Simulation summary

## IrO$_2$–GaAs (001) interface
r²SCAN with HSE06 band edges results
remark: this method failed a lab check: a barrier's change between two contacts on one III–V crystal; this method failed a lab check: a barrier's change between two nitrides or other such compounds on Si or Ge
Schottky barrier to the conduction band: 0.973 eV
Schottky barrier to the valence band: 0.253 eV